With phonons alone in r2SCAN, at 300 K, we obtain for kotulskite (PdTe) in P63/mmc a mean free path of electrons at 300 K in r2SCAN of 4.4 nm. With r2SCAN+D4, we obtain for BiI4Li in P2/m a lowest optical vibration at Γ of 41 cm⁻¹, a highest vibration at Γ, with the longitudinal shift of 245 cm⁻¹ and a least principal static permittivity of 5.34. Calculations on Ir2O8Sr3 in P-6 with DFT-r2SCAN yield a net moment of 0.00 μB/atom. Calculations on BaBeGe in P63/mmc with DFT-PBEsol yield a rise of the highest Raman-active line for 1% of linear compression of 21.2 cm⁻¹. With DFT-r2SCAN, we obtain for LaO4Sr3 in P6_3/mmc an energy of formation of -2.96 eV/atom. Calculations on Li16Cu32GaGe3Si12 in I4mm with DFT-r2SCAN yield an energy of formation of -0.18 eV/atom. Calculations on N2ScTi in P6_3/mmc with DFT-r2SCAN yield a volume of 10.4 Å³/atom. Calculations on Be2Ni2Si in P3m1 with DFT-r2SCAN yield a bulk modulus of 171 GPa. With DFT-r2SCAN, we obtain for AlO4Sb in I4_1md (temperature: 300) a lattice thermal conductivity in its best direction at 300 K by the Boltzmann equation in r2SCAN of 31.10 W/(m K), a mean lattice thermal conductivity with one isotope of each element at 300 K by the Boltzmann equation in r2SCAN of 28.72 W/(m K), a share of the heat-carrying phonons' scattering that is by four-phonon collisions at 300 K by the Boltzmann equation in r2SCAN of 2.1 %, a free path beyond which half of the heat is carried at 300 K by the Boltzmann equation in r2SCAN of 81.1 nm, a lattice thermal conductivity along a at 300 K by the Boltzmann equation in r2SCAN of 27.21 W/(m K) and a lattice thermal conductivity along b at 300 K by the Boltzmann equation in r2SCAN of 27.21 W/(m K). Calculations on Ge6Rb6Tl6Zn in R-3 with DFT-PBEsol yield a density of 5.93 g/cm³ and an energy above competing phases of 90 meV/atom. Calculations on Au2CdSe4Sn in C2/c with DFT-r2SCAN yield a bulk modulus of 37 GPa. Calculations on Al3GeNi2 in Pnma with DFT-r2SCAN yield a net moment of 0.00 μB/atom. Calculations on Mg2Sb2Te5 in P-3m1 with rev-vdW-DF2 yield a net moment of 0.00 μB/atom. Calculations on B2O6RhY in R-3 (temperature: 300) with DFT-r2SCAN yield a lattice thermal conductivity in its best direction at 300 K by the Boltzmann equation in r2SCAN of 14.95 W/(m K), a mean lattice thermal conductivity with one isotope of each element at 300 K by the Boltzmann equation in r2SCAN of 14.17 W/(m K), a share of the heat-carrying phonons' scattering that is by four-phonon collisions at 300 K by the Boltzmann equation in r2SCAN of 4.0 %, a free path beyond which half of the heat is carried at 300 K by the Boltzmann equation in r2SCAN of 58.7 nm, a lattice thermal conductivity along a at 300 K by the Boltzmann equation in r2SCAN of 14.95 W/(m K) and a lattice thermal conductivity along b at 300 K by the Boltzmann equation in r2SCAN of 14.95 W/(m K). Calculations on Gd2W3O12 in P213 with DFT-HSE06 yield a static permittivity of 6.0. With r2SCAN with the coupling to phonons, we obtain for In3S4 in C2/m (spin-orbit: if heavy) a Sommerfeld coefficient γ in r2SCAN, with any correction for spin-orbit coupling of 4.45 mJ/(mol K²). With at 0 K, r2SCAN+rVV10, we obtain for KVMoO6 in R3m a largest clamped Pockels coefficient r of 26.65 pm/V, a largest clamped n³r of 298.3 pm/V and a clamped n³r over the permittivity along the field in the best direction of 23.14 pm/V. Calculations on RbGaP2 in P21 with DFT-HSE06 yield a calculated band gap of 2.36 eV. Calculations on C6Si5(02-21) surface in R-3c with DFT-r2SCAN (remark: may be polar) yield a surface energy of 2.72 J/m2. With strained cells' levels (r2SCAN, without spin-orbit coupling), we obtain for BaHfS3 in Pnma (temperature: 600, bands: hse06, carriers: electrons, doping: 19) an electrons' deformation potential of 2.5 eV. With DFT-r2SCAN, we obtain for CdCe2N2Se2 in P4_2/nmc a bulk modulus of 76 GPa. Calculations on Cu2Se5Zn3 in R3m with DFT-r2SCAN yield a volume of 21.6 Å³/atom. Calculations on LaReN2 in I-42d with DFT-r2SCAN yield a calculated band gap of 0.00 eV. Calculations on Fe3RuO6 in R3 with DFT-r2SCAN yield a net moment of 0.40 μB/atom. Calculations on F6FeLiRb2(111) surface in Fm-3m with DFT-r2SCAN yield a surface energy of 0.36 J/m2. With r2SCAN+U, we obtain for Pb4Bi3Fe2Cr3O16 in P3m1 a largest atomic moment of 3.74 μB, a magnetisation of 0.00 T and a lead of parallel spins over the best other order of -37 meV per magnetic atom. Calculations on Hg2Sn17(100) surface in Fd-3m with r2SCAN+rVV10 yield a surface energy of 0.69 J/m2. With a symmetry test for piezoelectricity, we obtain for HLi in P6_3/mmc a largest harvesting figure e31,f²/ε of 0.0 GPa, a hydrostatic piezoelectric coefficient of 0.0 pC/N, a largest piezoelectric shear coefficient of 0.0 pC/N and a largest coupling of a shear thickness vibration of 0.0 %. With r2SCAN+rVV10, we obtain for Sc3Zr2 in Cmcm a density of 4.42 g/cm³, an energy above competing phases of 25 meV/atom, a cohesive energy of 4.90 eV/atom and a states at Fermi level of 1.32 per eV per atom. With r2SCAN, for the best-conducting or the mean polarisation, we obtain for S10Sn4Y9 in Cmmm (remark: above a zero of ε1 at 1.39 eV that is too damped to count) an energy of the lowest plasmon for the best-conducting or the mean polarisation of 17.11 eV. Calculations on Sr2AgO3 in Immm with DFT-r2SCAN yield a resistivity at 300 K of a square wire 8 nm wide in r2SCAN of 14.0 μΩ cm. With HSE06+D3, we obtain for BF7S in Pnma a calculated least direct gap of 6.84 eV, a density of 2.37 g/cm³ and an energy above competing phases of 38 meV/atom.